## ordered BiSI0.5Cl0.5 [Pm]
HSEsol results
remark: doubtful: it includes the strain energy of another functional's geometry
ΔE_mix vs. P3m1 BiSCl and P3m1 BiSI: 0.361 meV atom⁻¹